DFT-PBEsol run on germanium antimonide (Fm-3m) finished: electron-phonon resistivity at 300 K = 9.3 μΩ·cm
DFT-PBEsol run on La2Sc2Ge2N (I4/mmm) finished: electron-phonon resistivity at 300 K = 107.2 μΩ·cm
DFT-r2SCAN run on Nb3Si2 (P4/mbm) finished: electron-phonon resistivity at 300 K = 46.8 μΩ·cm
DFT-PBEsol run on CaIrCu (Imma) finished: electron-phonon resistivity at 300 K = 50.7 μΩ·cm
DFT-PBEsol run on NiGaP (F-43m) finished: electron-phonon resistivity at 300 K = 21.5 μΩ·cm
DFT-r2SCAN run on Sc4CSeS2 (P2/m) finished: electron-phonon resistivity at 300 K = 35.0 μΩ·cm
DFT-r2SCAN run on CuInSb (P4/nmm) finished: electron-phonon resistivity at 300 K = 10.9 μΩ·cm
DFT-r2SCAN run on LaNi4Si (Cmmm) finished: electron-phonon resistivity at 300 K = 26.3 μΩ·cm